BaSrSi in F-43m; PET-OMat-S (machine-learned potential); shear modulus (Hill average) 12.25 GPa; Young's modulus (Hill average) 31.31 GPa; elastic constant C11 53.99 GPa; elastic constant C12 8.17 GPa; elastic constant C44 7.84 GPa; Poisson's ratio (Hill average) 0.277